ZrNi<sub>2</sub>Si<sub>2</sub> (zirconium nickel silicide) [I4/mmm]; HSE06; computed electronic band gap: 0.00 eV
Hf<sub>3</sub>TiO<sub>8</sub> (hafnium titanium oxide) [C2/m], (001) in-plane biaxial strain of -1.6%; vdW-DF; E<sub>strained</sub> − E<sub>unstrained</sub>: 5.759 meV atom⁻¹; mean in-plane normal stress in the tension-positive convention: -4.675 GPa
marshite (CuI); PBEsol; computed electronic band gap: 1.17 eV [lab value: band gap 3.12 eV (γ, zincblende, 0 K, direct)]
AuMnSb [P4/nmm]; PBEsol (remark: not the ground state); lowest zone-center optical phonon frequency (negative if imaginary): -63.28 cm^-1